orthorhombic Sb2Se3, K interstitial, μi = μi(pure element) for every species / DFT-HSE06 (remark: a lower state may be missing; not checked against measurements) / formation energy (EF = Eg/2): -0.85 eV / lowest-formation-energy charge state at midgap: 1 e / defect formation energy at the valence band maximum (q = +1): -1.57 eV
B-Ta2O5 in C2/c, B-on-O substitution, 8f position, 2-fold Ta coordination at mean distance 1.92 Å, μi set to the elemental phases / rev-vdW-DF2 with HSE06 band edges (remark: an unsure finite-size correction; not checked against measurements) / formation energy (EF = Eg/2): 0.74 eV / lowest-formation-energy charge state at midgap: 5 e
Al2SbAs in P-4m2, interstitial Ar, an ordered alloy, with the pure elements as reservoirs / r2SCAN+rVV10 with HSE06 band edges (remark: a lower state may be missing; not checked against measurements) / formation energy (EF = Eg/2): 3.64 eV / lowest-formation-energy charge state at midgap: 0.00 e
Ga3AlP4 in P-43m, Si-on-Al substitution, ordered alloy, chemical potentials referenced to the elemental phases / r2SCAN with HSE06 band edges (remark: not checked against measurements) / formation energy (EF = Eg/2): 1.25 eV / lowest-formation-energy charge state at midgap: 1 e